Simulation summary

MACE-MPA-0 (machine-learned potential) predicts that a neutral rhodium antisite on the germanium site (9-fold site) in BaRh6Ge4 (P-6m2) (33-atom supercell, elemental reference states) has a formation energy of 3.0 eV. r²SCAN+rVV10 gives a neutral vacant strontium site in double perovskite Sr2CoNbO6 (Fm-3m) (40-atom supercell, elemental reference states) (remark: doubtful: the cells may be in different spin or electronic states, so their differences needn't come from the stated change) a formation energy of 11.6 eV. vdW-DF2 gives a neutral vacant platinum site (next to 6 Se) in Sn2Pt2SSe7 (P1) (36-atom supercell, elemental reference states) (remark: doubtful: it includes the strain energy of another functional's geometry) a formation energy of 2.8 eV. r²SCAN+rVV10 gives a neutral vacant lead site in PbCdSe2 (R3m) (28-atom supercell, elemental reference states) (remark: doubtful) a formation energy of 2.8 eV. r2SCAN gives the neutral lithium interstitial in In6AlP6As (R3m) (42-atom supercell, elemental reference states) (remark: doubtful) a formation energy of 0.3 eV. r2SCAN gives a neutral vacant nickel site (5-fold site) in HfNi2Si2 (P4/nmm) (40-atom supercell, elemental reference states) a formation energy of 2.1 eV. vdW-DF-cx predicts that a neutral titanium antisite on the platinum site (next to 2 Pt, 8 Si and 4 W) in TiWPt2Si4 (P4/mmm) (32-atom supercell, elemental reference states) (remark: doubtful: it includes the strain energy of another functional's geometry) has a formation energy of 0.9 eV. PET-MAD-S 1.6 (machine-learned potential) gives a neutral tungsten antisite on the gallium site in W2GaSi3 (P4mm) (24-atom supercell, elemental reference states) a formation energy of 1.3 eV. PET-OMat-S+D3(BJ) (machine-learned potential) predicts that a neutral As-on-Al antisite (site 2 of 2) in Al4AsSb3 (I-42m) (32-atom cell, from the pure elements) has a formation energy of 1.3 eV. rVV10 gives a neutral vacant aluminum site (5-fold site) in SrPtAl6 (P4/mmm) (32-atom supercell, elemental reference states) (remark: doubtful: it includes the strain energy of another functional's geometry) a formation energy of 1.2 eV. AM05 predicts that a neutral selenium antisite on the chromium site (site 2 of 2) in Cr3Se4 (P-1) (28-atom supercell, Cr-rich conditions) (remark: doubtful: it includes the strain energy of another functional's geometry) has a formation energy of 3.1 eV. PET-OMat-S (machine-learned potential) predicts that a neutral vacant palladium site (site 5 of 5) in Pd14AuBi (P4/mmm) (32-atom supercell, elemental reference states) has a formation energy of 1.0 eV. r²SCAN+SOC gives a neutral Ta vacancy (site 2 of 3) in Ta3NbC (P-1) (30-atom cell, from the pure elements) (remark: doubtful: it includes the strain energy of another functional's geometry) a formation energy of 4.3 eV. PET-OMat-S (machine-learned potential) gives the neutral hydrogen interstitial in VCuAl (I4mm) (27-atom supercell, elemental reference states) a formation energy of -0.1 eV. BEEF-vdW predicts that a neutral H interstitial in MgLa2Sn8 (P4/mmm) (33-atom cell, from the pure elements) (remark: doubtful: it includes the strain energy of another functional's geometry) has a formation energy of 0.8 eV. r²SCAN+D3(BJ) predicts that a neutral zinc antisite on the tellurium site (site 3 of 3) in Cd7ZnSe5Te3 (Pm) (32-atom supercell, elemental reference states) has a formation energy of 3.2 eV. PET-OMat-S (machine-learned potential) predicts that a neutral cobalt antisite on the gallium site in HfCo2Ga (Fm-3m) (32-atom supercell, elemental reference states) has a formation energy of 1.8 eV. vdW-DF predicts that a neutral zinc antisite on the mercury site in HgZn2SSe2 (Cm) (36-atom supercell, elemental reference states) (remark: doubtful: it includes the strain energy of another functional's geometry) has a formation energy of -1.4 eV. PBEsol predicts that a neutral vacant cobalt site in LiZrCoGe (F-43m) (32-atom supercell, elemental reference states) has a formation energy of 2.5 eV. PBEsol gives a neutral vacant nickel site (site 1 of 4) in LaY3Ni8 (Cm) (36-atom supercell, elemental reference states) a formation energy of 1.7 eV. r²SCAN-L predicts that a neutral vacant gold site (3-fold site) in Au4InP10 (R3m) (30-atom supercell, elemental reference states) (remark: doubtful: it includes the strain energy of another functional's geometry) has a formation energy of 1.3 eV. r2SCAN predicts that neutral interstitial radium in RaSrBr4 (R-3m) (24-atom supercell, elemental reference states) has a formation energy of 2.0 eV. r2SCAN gives a neutral Zn vacancy (site 2 of 2) in BeHg3Zn2Te6 (Cm) (36-atom cell, from the pure elements) a formation energy of 2.1 eV. r²SCAN+D3(BJ) gives the neutral nitrogen interstitial in BaLaTi2O6 (P4/mmm) (30-atom supercell, elemental reference states) a formation energy of 2.8 eV.